Computed values

NbZrTi2O8 (space group P422) | HSE06 | magnetization M: 0.1 μB per atom
TiWCo9Cu (space group #160), uniaxial strain ε = +1.5% along [1-100] | PBEsol | magnetization M: 0.7 μB per atom
URe2 (space group #227) | PBEsol+SOC (remark: doubtful) | magnetization M: 0.0 μB per atom
Pb2CoSbO6 (space group #225) | LDA (remark: doubtful: the cells may be in different spin or electronic states, so their differences needn't come from the stated change) | magnetization M: 0.4 μB per atom
Cr3Au5 (space group Cmmm), at 6 GPa | r²SCAN+rVV10 (remark: not the ground state) | magnetization M: 1.6 μB per atom
Fe3CoPt4Ni4 (space group #25) | PBEsol | magnetization M: 1.2 μB per atom
TaRuCoGa (space group #111) | HSE03 | magnetization M: 0.3 μB per atom
Na2FeSnS4 (space group Fmm2), on the lattice of Ag2FeSnS4 | HSE06 | magnetization M: 0.0 μB per atom